Computed values

Calculations on RbLiZnTe2 [P3m1] with GGA-PBEsol (remark: doubtful) yield a total (electronic + ionic) dielectric constant of 10.2.
Calculations on Ba2BiTaO6 [R-3] (-2% biaxial strain in the (10-10) plane) with GGA-PBEsol yield a total (electronic + ionic) dielectric constant of 63.2.
Calculations on HfO3Sn [R3m] (ε_biax = -4.5% in the (0001) plane, all other strains zero) with r²SCAN (remark: doubtful: two programs disagree under PBEsol) yield a total (electronic + ionic) dielectric constant of 25.7.
Calculations on Cs3NbSe3Te [R3m] with GGA-PBEsol yield a total (electronic + ionic) dielectric constant of 8.8.
With r²SCAN, we obtain for KLaO6Ti2 [C2/m] (uniaxial [010] strain of +2%, laterally clamped) a total (electronic + ionic) dielectric constant of 18.2.
Measurements on Ga2O3 (C2/m) at ambient pressure find a static permittivity of 10 (approximate). Calculations on Ga2O3 [R-3] (under an applied pressure of 9 GPa) with GGA-PBEsol yield a total (electronic + ionic) dielectric constant of 14.1.
Calculations on ScAgSeTe [R-3m] with r²SCAN yield a total (electronic + ionic) dielectric constant of 26.5.
With GGA-PBEsol, we obtain for GaPt2SbZr2 [I-42d] (+1.6% uniaxial strain parallel to [110]) (remark: doubtful) a total (electronic + ionic) dielectric constant of 21.8.
With GGA-PBEsol, we obtain for Li2BrClF8 [P-4] a total (electronic + ionic) dielectric constant of 5.0.
With r²SCAN, we obtain for Sc3CuO6 [P-1] (+3% biaxial strain in the (010) plane) (remark: doubtful) a total (electronic + ionic) dielectric constant of 20.9.
With r²SCAN, we obtain for ZrTi2Pt3Si3 [P3m1] (-2% biaxial strain in the (0001) plane) a total (electronic + ionic) dielectric constant of 20.6.
Calculations on Cs4Au2SbAs [Amm2] with r²SCAN yield a total (electronic + ionic) dielectric constant of 12.0.
With GGA-PBEsol, we obtain for BrLiSZn [P3m1] a total (electronic + ionic) dielectric constant of 6.7.
Experiment gives unstrained GeP2Zn (chalcopyrite, I-42d) a static permittivity of 11.48. Calculations on chalcopyrite GeP2Zn [I-42d] (ε_biax = -1.5% in the (001) plane, all other strains zero) with GGA-PBEsol (remark: doubtful) yield a total (electronic + ionic) dielectric constant of 13.5.
Calculations on Ag2S3Sc2Se [C2] with r²SCAN yield a total (electronic + ionic) dielectric constant of 8.9.
Calculations on PtSSi [Pca2_1] (under an applied pressure of 10 GPa) with r²SCAN yield a total (electronic + ionic) dielectric constant of 16.7.